Calculated properties

formula & case & theory & theoretical gap between the filled and empty levels at Γ [eV] \\
\hline
free-standing monolayer h-BN with a triangular 16-atom hole (ten B and six N) whose 12 rim atoms are replaced by O & in a periodic sheet of 112 atoms & HSE06-D3(BJ) on r2SCAN+rVV10 geometries & 6.05 \\